Computed values

We ran r2SCAN+rVV10 on the reaction IMe → C5H8N2* (in which its C bonds to the surface's N; IMe = 1,3-dimethylimidazol-2-ylidene) on bare TiN(100) (1.16 nm² cell) and found that its d(C–N) of the new bond in the product is 1.46 Å.